Computed values

At the SevenNet-l3i5 (machine-learned potential) level, tetragonal Bi1 Mg2 in I4/mmm, #139 shows a G_VRH of 8.91 GPa, a VRH-averaged elastic modulus E of 24.95 GPa, a relative energy vs. the P6/mmm polymorph of -58.94 meV atom⁻¹, a polycrystalline Poisson's ratio ν (Hill average) of 0.399, a vL (polycrystal) of 3.097 km s⁻¹ and a transverse elastic wave velocity in the polycrystal of 1.268 km s⁻¹.
At the MACE-MPA-0+D3(BJ) (machine-learned potential) level, In3Ga4As3Sb4 in R3m shows a G_VRH of 21.96 GPa, a VRH-averaged elastic modulus E of 57.82 GPa, an elastic modulus C11 of 87.81 GPa, an elastic modulus C12 of 36.21 GPa, an elastic modulus C13 of 31.14 GPa and an elastic modulus C33 of 99.94 GPa.
According to PET-MAD-S 1.6 (machine-learned potential), cubic O3 Tc1 in Pm-3m, #221 has a G_VRH of 127.3 GPa, a VRH-averaged elastic modulus E of 321.8 GPa, an elastic modulus C11 of 569.0 GPa, an elastic modulus C12 of 56.61 GPa, an elastic modulus C44 of 76.40 GPa and a polycrystalline Poisson's ratio ν (Hill average) of 0.264.
At the EAM (force field) level, L12 Ni3Pd shows a G_VRH of 62.61 GPa, a VRH-averaged elastic modulus E of 165.8 GPa, an elastic modulus C11 of 204.1 GPa, an elastic modulus C12 of 133.6 GPa, an elastic modulus C44 of 91.96 GPa and a polycrystalline Poisson's ratio ν (Hill average) of 0.324.